Task: estimate the ωB97M-V//r2SCAN+rVV10 result for the reaction O-H* + Ru(tmm)(CO)3 → O-Ru(CO)3(tmm·H)* (Ru(tmm)(CO)3 = tricarbonyl(trimethylenemethane)ruthenium) at a full inhibitor layer of butyltrihydroxysilane (bound by Si(nBu)(OH)3 + H* → SiC4H11O2* + H2O; 2.8 per nm²) on a-SiO2 with an OH site density of 4.1 sites/nm² (1.45 nm² supercell) (remark: not checked against measurements; one patch of a glass that a learned potential made; the slab has a lower form).
Answer: reaction energy (from the separated reactants to the adsorbed products) -0.47 eV

Task: estimate the RPBE//rev-vdW-DF2 result for the reaction Ru(C6H6)(chd)(g) + 12 O2(g) → Ru(s) + 12 CO2(g) + 7 H2(g) (chd: 1,3-cyclohexadiene) (remark: this method missed its lab check, putting depositions too far uphill).
Answer: electronic reaction energy -47.76 eV, reaction free energy with each gas at 1 bar (200 °C) -51.89 eV, reaction free energy with each gas at 1 bar (300 °C) -52.57 eV and reaction free energy with each gas at 1 bar (400 °C) -53.27 eV

Task: estimate the r2SCAN result for an O atom (bonded to 2 In and 2 Zn at 1.98 to 2.13 Å) in non-crystalline InGaZnO4 formed by cooling at 270 kelvin per picosecond (quenched, defect-free, sample ID 4) (remark: such values missed their lab check; a learned potential made the glass).
Answer: quadrupole coupling C_Q of ¹⁷O -1.21 MHz and field-gradient asymmetry η 0.74

Q: What does r2SCAN+rVV10 give for the removal of one surface atom as H2O(g) on 3.8 HCl/nm² adsorbed on hydroxylated monoclinic HfO2(001) with an initial bridging-OH coverage of 7.6 nm⁻² (1.05 nm² surface cell) (remark: not checked against measurements; an upper bound)?
A: The removal energy (at the easiest site found, with any ligands taken from the surface) is 1.73 eV.